DFT results

alpha-GaN, defect pair of arsenic on the nitrogen site and a vacancy on the nitrogen sublattice (As_{N}–V_{N}), charge 0, spin 1/2, about Cs symmetry, nucleus: Ga with 2 N at 1.96 to 1.97 Å, 1 As at 2.31 Å and 1 Ga at 2.61 Å, 3.15 Å from the atom with the most spin
functional: r²SCAN on HSE06 geometries
e²qQ/h for ⁶⁹Ga: 13.7 MHz
local spin population from Voronoi analysis: 0.140 electrons